Calculations on TaPt2 (Fd-3m) with PBEsol yield a calculated E_g of 0.00 eV.